Within r2SCAN+rVV10, a surface In atom (bonded to 4 O, and to Cl of the adsorbate; 1.1 Å below the adsorbate-free surface's top heavy atom) beside intact adsorbed AlCl3 on clean a-InGaZnO₄ slab (coverage 0.86 × 10¹⁴ cm⁻²) (remark: one small patch, and a learned potential made the glass) is found to have an In-O bond length (min) of 1.96 Å, a longest In-O bond distance of 2.38 Å and a length of the In-Cl bond to the adsorbed species of 2.59 Å.